First-principles data

Task: estimate the r²SCAN+rVV10 result for SrZrO3 (perovskite, 8 f.u. cell, 4 Ba in place of Sr) (Pmm2 (No. 25), one unstressed SQS cell, pseudocubic setting with a ≤ b ≤ c) (remark: this method missed its lab check).
Answer: polar soft-mode frequency ω_SM along a 41 cm⁻¹, polar soft-mode frequency ω_SM along b 71 cm⁻¹, ω_soft (E ∥ c) 74 cm⁻¹, proportion of the ionic dielectric response along a arising from the soft phonon 0.15, ratio of the soft-mode dielectric strength to the ionic permittivity along b 0.13 and relative contribution of the soft mode to the lattice dielectric constant along c 0.10

Task: estimate the r²SCAN+rVV10 result for a coherent rutile TiO2/HfO2 multilayer with periodic (110) stacking (3/1 cation-plane stacking, zero stress, Pm symmetry, ideal rutile axes a ≤ b) (remark: this method missed its lab check; the rutile cell can't hold a distortion that may lower it; the cell is polar, so this may be a frozen ferroelectric's response; undoped rutile TiO2 comes out much too soft).
Answer: polar soft-mode frequency ω_SM along a 151 cm⁻¹, polar soft-mode frequency ω_SM along b 151 cm⁻¹, ω_soft (E ∥ c) 56 cm⁻¹, proportion of the ionic dielectric response along a arising from the soft phonon 0.63, ratio of the soft-mode dielectric strength to the ionic permittivity along b 0.63 and relative contribution of the soft mode to the lattice dielectric constant along c 0.16

Q: What does r²SCAN+rVV10 give for the anatase polymorph of TiO2 with 2 Ga and 1 W incorporated substitutionally at Ti sites for every 16 formula units (most stable configuration found, cell and ions fully relaxed, P-4m2 symmetry, ideal anatase axes (a ≤ b)) (remark: this method missed its lab check)?
A: The polar soft-mode frequency ω_SM along a is 259 cm⁻¹, the polar soft-mode frequency ω_SM along b is 259 cm⁻¹, the ω_soft (E ∥ c) is 332 cm⁻¹, the proportion of the ionic dielectric response along a arising from the soft phonon is 0.52, the ratio of the soft-mode dielectric strength to the ionic permittivity along b is 0.52 and the relative contribution of the soft mode to the lattice dielectric constant along c is 0.53.

Task: estimate the r²SCAN+rVV10 result for perovskite SrTiO3 with 1 Ta for Ti and 1 N for O in 4 formula units (lowest arrangement found, stress-free, space group P4, pseudocubic axes a ≤ b ≤ c) (remark: this method missed its lab check; the cell is polar, so this may be a frozen ferroelectric's response; omits the quantum motion that keeps real SrTiO3 non-polar).
Answer: polar soft-mode frequency ω_SM along a 71 cm⁻¹, polar soft-mode frequency ω_SM along b 71 cm⁻¹, ω_soft (E ∥ c) 127 cm⁻¹, proportion of the ionic dielectric response along a arising from the soft phonon 0.20, ratio of the soft-mode dielectric strength to the ionic permittivity along b 0.20 and relative contribution of the soft mode to the lattice dielectric constant along c 0.22

Q: What does LDA give for anatase TiO2 with 1 Sn for Ti in 8 formula units ((101) film at -2% biaxial strain, space group Cm, the ideal anatase cell's axes) (remark: the same calculation in r2SCAN+rVV10 missed its lab check; r2SCAN+rVV10 missed a lab check of how strain shifts anatase's soft mode)?
A: The polar soft-mode frequency ω_SM along a is 144 cm⁻¹, the polar soft-mode frequency ω_SM along b is 273 cm⁻¹, the ω_soft (E ∥ c) is 315 cm⁻¹, the proportion of the ionic dielectric response along a arising from the soft phonon is 0.13, the ratio of the soft-mode dielectric strength to the ionic permittivity along b is 0.50 and the relative contribution of the soft mode to the lattice dielectric constant along c is 0.26.

Task: estimate the r²SCAN+rVV10 result for TiO2 (structure type: anatase) ((101)-oriented film under +0.5% biaxial strain, space group C2/m, axes of the ideal anatase cell) (remark: this method missed its lab check; r2SCAN+rVV10 missed a lab check of how strain shifts anatase's soft mode).
Answer: polar soft-mode frequency ω_SM along a 246 cm⁻¹, polar soft-mode frequency ω_SM along b 227 cm⁻¹, ω_soft (E ∥ c) 337 cm⁻¹, proportion of the ionic dielectric response along a arising from the soft phonon 0.81, ratio of the soft-mode dielectric strength to the ionic permittivity along b 0.85 and relative contribution of the soft mode to the lattice dielectric constant along c 1

Task: estimate the LDA result for anatase TiO2 with 1 Al for Ti and 1 Ta for Ti in 8 formula units (lowest arrangement found, stress-free, space group P-42m, the ideal anatase cell's axes a ≤ b) (remark: the same calculation in r2SCAN+rVV10 missed its lab check).
Answer: polar soft-mode frequency ω_SM along a 223 cm⁻¹, polar soft-mode frequency ω_SM along b 223 cm⁻¹, ω_soft (E ∥ c) 363 cm⁻¹, proportion of the ionic dielectric response along a arising from the soft phonon 0.29, ratio of the soft-mode dielectric strength to the ionic permittivity along b 0.29 and relative contribution of the soft mode to the lattice dielectric constant along c 0.82

Task: estimate the PBEsol result for a coherent rutile TiO2/GeO2 multilayer with periodic (101) stacking (fully relaxed P21/c cell, 1/1 cation-plane repeat, ideal rutile coordinate system) (remark: the same calculation in r2SCAN+rVV10 missed its lab check; undoped rutile TiO2 comes out much too soft).
Answer: polar soft-mode frequency ω_SM along a 30 cm⁻¹, polar soft-mode frequency ω_SM along b 29 cm⁻¹, ω_soft (E ∥ c) 30 cm⁻¹, proportion of the ionic dielectric response along a arising from the soft phonon 0.97, ratio of the soft-mode dielectric strength to the ionic permittivity along b 0.96 and relative contribution of the soft mode to the lattice dielectric constant along c 0.63

Q: What does PBEsol give for perovskite SrTiO3 ((110) film at +2% biaxial strain, space group Cc, pseudocubic axes a ≤ b) (remark: the same calculation in r2SCAN+rVV10 missed its lab check; the cell is polar, so this may be a frozen ferroelectric's response; r2SCAN+rVV10 missed a lab check of how strain shifts anatase's soft mode; omits the quantum motion that keeps real SrTiO3 non-polar)?
A: The polar soft-mode frequency ω_SM along a is 98 cm⁻¹, the polar soft-mode frequency ω_SM along b is 98 cm⁻¹, the ω_soft (E ∥ c) is 50 cm⁻¹, the proportion of the ionic dielectric response along a arising from the soft phonon is 0.15, the ratio of the soft-mode dielectric strength to the ionic permittivity along b is 0.15 and the relative contribution of the soft mode to the lattice dielectric constant along c is 0.32.

Q: What does PBEsol give for anatase-type TiO2 doped with 1 Ti-site Ba and 2 O-site F per 16 formula units (most stable configuration found, cell and ions fully relaxed, P-4m2 symmetry, ideal anatase axes (a ≤ b)) (remark: the same calculation in r2SCAN+rVV10 missed its lab check)?
A: The polar soft-mode frequency ω_SM along a is 234 cm⁻¹, the polar soft-mode frequency ω_SM along b is 234 cm⁻¹, the ω_soft (E ∥ c) is 280 cm⁻¹, the proportion of the ionic dielectric response along a arising from the soft phonon is 0.28, the ratio of the soft-mode dielectric strength to the ionic permittivity along b is 0.28 and the relative contribution of the soft mode to the lattice dielectric constant along c is 0.11.

Task: estimate the r²SCAN+rVV10 result for an anatase-type TiO2–SiO2 superlattice with (001) stacking (repeat unit of 1 then 1 cation planes, zero applied stress, space group I-4m2, ideal anatase parent-cell axes, a ≤ b) (remark: this method missed its lab check).
Answer: polar soft-mode frequency ω_SM along a 390 cm⁻¹, polar soft-mode frequency ω_SM along b 390 cm⁻¹, ω_soft (E ∥ c) 463 cm⁻¹, proportion of the ionic dielectric response along a arising from the soft phonon 0.28, ratio of the soft-mode dielectric strength to the ionic permittivity along b 0.28 and relative contribution of the soft mode to the lattice dielectric constant along c 0.65

Q: What does PBEsol give for a perovskite SrTiO3/CaTiO3 (111) superlattice (1 and 1 cation planes in turn, stress-free, space group Pmn21, pseudocubic axes a ≤ b ≤ c) (remark: the same calculation in r2SCAN+rVV10 missed its lab check; the cell is polar, so this may be a frozen ferroelectric's response; omits the quantum motion that keeps real SrTiO3 non-polar)?
A: The polar soft-mode frequency ω_SM along a is 40 cm⁻¹, the polar soft-mode frequency ω_SM along b is 84 cm⁻¹, the ω_soft (E ∥ c) is 84 cm⁻¹, the proportion of the ionic dielectric response along a arising from the soft phonon is 0.99, the ratio of the soft-mode dielectric strength to the ionic permittivity along b is 0.62 and the relative contribution of the soft mode to the lattice dielectric constant along c is 0.62.

Task: estimate the r²SCAN+rVV10 result for rutile TiO2 codoped with 1 Al_Ti and 1 Ta_Ti per 8 f.u. (most stable configuration found, (101)-oriented film pseudomorphic on MoO2, P1 symmetry, axes of the ideal rutile cell) (remark: this method missed its lab check; for one orientation of the dopants; the cell is polar, so this may be a frozen ferroelectric's response; r2SCAN+rVV10 missed a lab check of how strain shifts anatase's soft mode; undoped rutile TiO2 comes out much too soft).
Answer: polar soft-mode frequency ω_SM along a 33 cm⁻¹, polar soft-mode frequency ω_SM along b 33 cm⁻¹, ω_soft (E ∥ c) 113 cm⁻¹, proportion of the ionic dielectric response along a arising from the soft phonon 0.55, ratio of the soft-mode dielectric strength to the ionic permittivity along b 0.41 and relative contribution of the soft mode to the lattice dielectric constant along c 0.12

Q: What does r²SCAN+rVV10 give for SrTiO3 (perovskite, 4 f.u. cell, 1 Zr in place of Ti) (film orientation: (110), biaxial strain: -2%, SG: P1, axes: pseudocubic, a ≤ b) (remark: this method missed its lab check; for one orientation of the dopants; the cell is polar, so this may be a frozen ferroelectric's response; r2SCAN+rVV10 missed a lab check of how strain shifts anatase's soft mode; omits the quantum motion that keeps real SrTiO3 non-polar)?
A: The polar soft-mode frequency ω_SM along a is 135 cm⁻¹, the polar soft-mode frequency ω_SM along b is 135 cm⁻¹, the ω_soft (E ∥ c) is 69 cm⁻¹, the proportion of the ionic dielectric response along a arising from the soft phonon is 0.11, the ratio of the soft-mode dielectric strength to the ionic permittivity along b is 0.27 and the relative contribution of the soft mode to the lattice dielectric constant along c is 0.88.

Task: estimate the r²SCAN+rVV10 result for a perovskite SrHfO3 supercell of 8 formula units with 1 Hf replaced by Y and another 1 by Ta (lowest-energy config. found, stress = 0, SG P-1, pseudocubic a ≤ b ≤ c) (remark: this method missed its lab check).
Answer: polar soft-mode frequency ω_SM along a 79 cm⁻¹, polar soft-mode frequency ω_SM along b 137 cm⁻¹, ω_soft (E ∥ c) 213 cm⁻¹, proportion of the ionic dielectric response along a arising from the soft phonon 0.11, ratio of the soft-mode dielectric strength to the ionic permittivity along b 0.11 and relative contribution of the soft mode to the lattice dielectric constant along c 0.14

Task: estimate the LDA result for the perovskite phase of SrSnO3 (biaxially strained (001) film, ε = -3%, space group I4/mcm, pseudo-cubic frame with a ≤ b) (remark: the same calculation in r2SCAN+rVV10 missed its lab check; r2SCAN+rVV10 missed a lab check of how strain shifts anatase's soft mode).
Answer: polar soft-mode frequency ω_SM along a 141 cm⁻¹, polar soft-mode frequency ω_SM along b 141 cm⁻¹, ω_soft (E ∥ c) 260 cm⁻¹, proportion of the ionic dielectric response along a arising from the soft phonon 0.42, ratio of the soft-mode dielectric strength to the ionic permittivity along b 0.42 and relative contribution of the soft mode to the lattice dielectric constant along c 0.87

Task: estimate the PBEsol result for the anatase polymorph of TiO2 with 4 Al and 4 Sb incorporated substitutionally at Ti sites for every 8 formula units (most stable configuration found, cell and ions fully relaxed, P2/c symmetry, ideal anatase axes (a ≤ b)) (remark: the same calculation in r2SCAN+rVV10 missed its lab check).
Answer: polar soft-mode frequency ω_SM along a 303 cm⁻¹, polar soft-mode frequency ω_SM along b 303 cm⁻¹, ω_soft (E ∥ c) 237 cm⁻¹, proportion of the ionic dielectric response along a arising from the soft phonon 0.18, ratio of the soft-mode dielectric strength to the ionic permittivity along b 0.18 and relative contribution of the soft mode to the lattice dielectric constant along c 0.11

Q: What does LDA give for anatase-type TiO2 containing 1 oxygen vacancy and 2 Ti-site Lu for every 12 formula units (most stable configuration found, fully relaxed cell, P1 symmetry, ideal anatase axes with a ≤ b) (remark: the same calculation in r2SCAN+rVV10 missed its lab check)?
A: The polar soft-mode frequency ω_SM along a is 257 cm⁻¹, the polar soft-mode frequency ω_SM along b is 86 cm⁻¹, the ω_soft (E ∥ c) is 373 cm⁻¹, the proportion of the ionic dielectric response along a arising from the soft phonon is 0.10, the ratio of the soft-mode dielectric strength to the ionic permittivity along b is 0.19 and the relative contribution of the soft mode to the lattice dielectric constant along c is 0.12.

Q: What does PBEsol give for rutile-phase TiO2 with 1 substitutional Ge on the Ti sublattice per 8-formula-unit supercell (film of Cm symmetry, (110) orientation, epitaxially clamped to RuO2, axes of the rutile aristotype, a ≤ b convention) (remark: the same calculation in r2SCAN+rVV10 missed its lab check; for one orientation of the dopants; the cell is polar, so this may be a frozen ferroelectric's response; r2SCAN+rVV10 missed a lab check of how strain shifts anatase's soft mode; undoped rutile TiO2 comes out much too soft)?
A: The polar soft-mode frequency ω_SM along a is 33 cm⁻¹, the polar soft-mode frequency ω_SM along b is 33 cm⁻¹, the ω_soft (E ∥ c) is 104 cm⁻¹, the proportion of the ionic dielectric response along a arising from the soft phonon is 0.29, the ratio of the soft-mode dielectric strength to the ionic permittivity along b is 0.29 and the relative contribution of the soft mode to the lattice dielectric constant along c is 0.80.

Q: What does LDA give for SrHfO3 (perovskite, 8 f.u. cell, 6 Ba in place of Sr) (one quasi-random cell, stress-free, space group Pmma, pseudocubic axes a ≤ b ≤ c) (remark: the same calculation in r2SCAN+rVV10 missed its lab check; its symmetry isn't settled)?
A: The polar soft-mode frequency ω_SM along a is 80 cm⁻¹, the polar soft-mode frequency ω_SM along b is 71 cm⁻¹, the ω_soft (E ∥ c) is 127 cm⁻¹, the proportion of the ionic dielectric response along a arising from the soft phonon is 0.20, the ratio of the soft-mode dielectric strength to the ionic permittivity along b is 0.22 and the relative contribution of the soft mode to the lattice dielectric constant along c is 0.20.

Q: What does r²SCAN+rVV10 give for Ruddlesden-Popper Sr3Ti2O7 with 1 La for Sr and 1 Sc for Ti in 2 formula units (lowest arrangement found, stress-free, space group P1, the ideal Ruddlesden-Popper cell's axes a ≤ b) (remark: this method missed its lab check; the cell is polar, so this may be a frozen ferroelectric's response)?
A: The polar soft-mode frequency ω_SM along a is 61 cm⁻¹, the polar soft-mode frequency ω_SM along b is 61 cm⁻¹, the ω_soft (E ∥ c) is 198 cm⁻¹, the proportion of the ionic dielectric response along a arising from the soft phonon is 0.16, the ratio of the soft-mode dielectric strength to the ionic permittivity along b is 0.11 and the relative contribution of the soft mode to the lattice dielectric constant along c is 0.17.

Task: estimate the LDA result for Y-doped anatase TiO2 with 1 Y on the Ti sublattice and 1 H at interstitial sites per 8 f.u. (most stable configuration found, fully relaxed cell, P1 symmetry, ideal anatase axes with a ≤ b) (remark: the same calculation in r2SCAN+rVV10 missed its lab check; the cell is polar, so this may be a frozen ferroelectric's response).
Answer: polar soft-mode frequency ω_SM along a 270 cm⁻¹, polar soft-mode frequency ω_SM along b 127 cm⁻¹, ω_soft (E ∥ c) 358 cm⁻¹, proportion of the ionic dielectric response along a arising from the soft phonon 0.28, ratio of the soft-mode dielectric strength to the ionic permittivity along b 0.22 and relative contribution of the soft mode to the lattice dielectric constant along c 0.22

Task: estimate the LDA result for rutile TiO2 with 3 Ce for Ti in 8 formula units (one quasi-random cell, stress-free, space group C2, the ideal rutile cell's axes a ≤ b) (remark: the same calculation in r2SCAN+rVV10 missed its lab check; the cell is polar, so this may be a frozen ferroelectric's response; undoped rutile TiO2 comes out much too soft).
Answer: polar soft-mode frequency ω_SM along a 68 cm⁻¹, polar soft-mode frequency ω_SM along b 68 cm⁻¹, ω_soft (E ∥ c) 113 cm⁻¹, proportion of the ionic dielectric response along a arising from the soft phonon 0.11, ratio of the soft-mode dielectric strength to the ionic permittivity along b 0.11 and relative contribution of the soft mode to the lattice dielectric constant along c 0.13

Q: What does PBEsol give for anatase TiO2 with 1 Sr for Ti and 2 Ta for Ti in 16 formula units (lowest arrangement found, stress-free, space group C2, the ideal anatase cell's axes a ≤ b) (remark: the same calculation in r2SCAN+rVV10 missed its lab check)?
A: The polar soft-mode frequency ω_SM along a is 225 cm⁻¹, the polar soft-mode frequency ω_SM along b is 225 cm⁻¹, the ω_soft (E ∥ c) is 224 cm⁻¹, the proportion of the ionic dielectric response along a arising from the soft phonon is 0.20, the ratio of the soft-mode dielectric strength to the ionic permittivity along b is 0.20 and the relative contribution of the soft mode to the lattice dielectric constant along c is 0.14.